We ran r2SCAN+rVV10 on Tl3SeAt in R-3m and found that its average net Bader charge per Tl atom is 0.46 e, its average net Bader charge per Se atom is -0.86 e and its average net Bader charge per At atom is -0.52 e.
We ran DFT-r2SCAN on NiPt5Ag2 in I4/mmm and found that its logarithmic volume derivative of the magnetic moment is 0.86 and its K is 200 GPa.
We ran DFT-r2SCAN on Zr2Ag3 in P4/nmm and found that its total magnetic moment per atom is 0.00 μB per atom.
When Ba2Au3ZnGe4 in P-4m2 is calculated with DFT-r2SCAN, the shear modulus μ is 30.8 GPa, the Young's modulus is 80.8 GPa, the Poisson ratio (ν) is 0.31, the crystal density is 9.02 g/cm³, the K is 71.9 GPa and the universal elastic anisotropy index is 0.22.
We ran DFT-r2SCAN on Ba2ZnGe3 in Fmmm and found that its reflectivity (450 nm) is 39 %, its reflectivity (550 nm) is 43 %, its reflectivity (633 nm) is 38 % and its reflectivity (650 nm) is 37 %.
We ran DFT-r2SCAN on YZn9Al2 in I41/amd and found that its real part of the dielectric function at 633 nm is -16 and its imaginary dielectric function ε_2(633 nm) is 42.
When Ba(OH)Cl·4H2O in P-1 is calculated with r2SCAN+rVV10, the Ba 5p electron count per atom (filled states) is 6.0, the barium 5p band centre (filled states only, valence band top at zero) is -9.64 eV, the O 2p electron count per atom (filled states) is 5.1, the oxygen 2p band centre (filled states only, valence band top at zero) is -2.97 eV, the H 1s electron count per atom (filled states) is 0.4 and the hydrogen 1s band centre (filled states only, valence band top at zero) is -6.02 eV.
We ran DFT-r2SCAN on NbW2 in I4/mmm and found that its Nb 4d electron count per atom (filled states) is 4.3, its DOS-weighted average of E − E_F over occupied Nb 4d states is -2.35 eV, its W 5d electron count per atom (filled states) is 4.9 and its DOS-weighted average of E − E_F over occupied W 5d states is -2.47 eV.
When Ba2ZrTaS6 in P21/c is calculated with DFT-r2SCAN, the shortest Ta–S bond length is 2.44 Å, the shortest Zr–S bond length is 2.54 Å and the shortest Ba–S bond length is 3.21 Å.
When PdCu4Au in F-43m is calculated with DFT-r2SCAN, the cell volume per atom is 13.0 A^3/atom.
When Sr4Cu3Zn in Pmm2 is calculated with DFT-r2SCAN, the D(E_F) is 0.60 per eV per atom.
When K2CoSiO4 in Pca21 is calculated with r2SCAN+U shifted to the HSE06 gap, the n(0) is 1.66, the clamped-ion dielectric permittivity ε(∞) is 2.75, the RI at 589 nm is 1.68, the long-wavelength birefringence is 0.003, the birefringence at 589 nm is 0.003 and the Abbe no. is 46.
We ran DFT-r2SCAN on Ti3IrAl2C in Fd-3m and found that its C 2p electron count per atom (filled states) is 3.4 and its DOS-weighted average of E − E_F over occupied C 2p states is -3.23 eV.
When BaFeSn2F8 in P-1 is calculated with r2SCAN+U, the elastic constant C44 is 21.6 GPa, the elastic constant C55 is 20.0 GPa, the elastic constant C66 is 41.8 GPa, the elastic constant C14 is -1.0 GPa, the elastic constant C15 is -10.4 GPa and the elastic constant C16 is 3.4 GPa.
We ran DFT-r2SCAN on NiPd4Cu5 in P4/mmm and found that its cell volume per atom is 12.8 A^3/atom.
We ran DFT-r2SCAN on VCoPt14 in P4/mmm and found that its average QTAIM atomic volume of V is 8.9 Å^3, its average QTAIM atomic volume of Co is 9.7 Å^3 and its average QTAIM atomic volume of Pt is 15.8 Å^3.
When BaRh2F12 in P-1 is calculated with r2SCAN+rVV10, the max. atomic-sphere spin moment m_s is 0.94 Bohr magnetons.
We ran DFT-r2SCAN on barium bismuth tantalate in Cmc21 and found that its average QTAIM atomic volume of Ba is 20.0 Å^3, its average QTAIM atomic volume of Bi is 20.0 Å^3, its average QTAIM atomic volume of Ta is 9.1 Å^3 and its average QTAIM atomic volume of O is 13.5 Å^3.
We ran r2SCAN+rVV10 on SrAgScTe2Se in Cmcm and found that its elastic constant C44 is 23.1 GPa, its elastic constant C55 is 24.4 GPa and its elastic constant C66 is 32.6 GPa.
We ran r2SCAN+rVV10 on C18H10Cl2N2O in P-1 and found that its C 2p electron count per atom (filled states) is 2.7, its carbon 2p band centre (filled states only, valence band top at zero) is -4.64 eV, its H 1s electron count per atom (filled states) is 0.7, its hydrogen 1s band centre (filled states only, valence band top at zero) is -5.52 eV, its O 2p electron count per atom (filled states) is 4.6 and its oxygen 2p band centre (filled states only, valence band top at zero) is -3.04 eV.
When Ba5Si in C2/m is calculated with DFT-r2SCAN, the ΔE_f is -0.15 eV per atom.
When RbLiU2Se5 in I4/mcm is calculated with r2SCAN+rVV10, the effective valence band density of states (300 K) is 7e+19 cm^-3, the VB1–VB2 splitting in the spin channel of the VBM is 0.00 eV and the magnitude of the VBM offset between spin channels is 0.24 eV.
We ran DFT-r2SCAN on TlIF4 in C2/c and found that its thallium electric field gradient (V_zz) is -3.12 ×10²¹ V/m², its EFG asymmetry parameter η at the Tl site is 0.46, its iodine electric field gradient (V_zz) is -222 ×10²¹ V/m², its EFG asymmetry parameter η at the I site is 0.01, its magnitude of the I quadrupole coupling constant is 3701 MHz and its highest NQR transition frequency for I is 1110 MHz.
When CrMn2Rh9 in P4/mmm is calculated with DFT-r2SCAN, the average net Bader charge per Cr atom is 1.04 e, the average net Bader charge per Mn atom is 0.91 e and the average net Bader charge per Rh atom is -0.32 e.
When the 121Sb Mössbauer parameters of Ba3NiSb2O9 in P63/mmc is calculated with DFT-r2SCAN, the isomer shift at Sb nuclei (InSb standard) is 7.66 mm/s, the Sb quadrupole coupling constant is -0.58 mm/s, the antimony electric field gradient (V_zz) is 1.31 ×10²¹ V/m² and the EFG asymmetry parameter η at the Sb site is 0.17.
When Sr2ScPt4Si3 in P-4m2 is calculated with DFT-r2SCAN, the ΔE_f is -1.03 eV per atom.
When Na2BiNpSe4 in P2/m is calculated with r2SCAN+rVV10, the unsigned on-site spin magnetic moment (Np, w/ SOC) is 3.58 Bohr magnetons.
We ran DFT-r2SCAN on WNi4Ru in Cmmm and found that its reflectivity (450 nm) is 65 %, its reflectivity (550 nm) is 64 %, its reflectivity (633 nm) is 67 % and its reflectivity (650 nm) is 68 %.
We ran DFT-r2SCAN on KSrOsO4 in I4mm and found that its effective mass of electrons in the (001) plane is 0.53 m₀.
We ran DFT-r2SCAN on Ba4ZnNb3O12 in Im-3m and found that its shear modulus μ is 76.4 GPa, its Young's modulus is 198 GPa, its Poisson ratio (ν) is 0.30, its crystal density is 6.54 g/cm³, its K is 163 GPa and its universal elastic anisotropy index is 0.21.
When Li2NiBr4 in Cmmm is calculated with r2SCAN+U, the cell volume per atom is 22.6 A^3/atom.
When Cs2WBr4F2 in I4/mmm is calculated with r2SCAN+U+rVV10, the effective mass of electrons in the (001) plane is 14 m₀ and the electron effective mass along c is 9.3 m₀.